| Crystal | Symmetry | System | Method | Result |
|---|---|---|---|---|
| argutite (germanium dioxide) | - | interstitial Ag | DFT (r2SCAN) | silver Bader net charge at a total defect charge of +3 1.16 e; silver Bader net charge at a total defect charge of +2 0.92 e; silver Bader net charge at a total defect charge of +1 0.57 e |
| alpha-Ga2O3 | R-3c | interstitial Ag | DFT (r2SCAN) | silver Bader net charge at a total defect charge of +4 1.33 e; silver Bader net charge at a total defect charge of +3 1.16 e; silver Bader net charge at a total defect charge of +2 0.87 e; silver Bader net charge at a total defect charge of +1 0.55 e |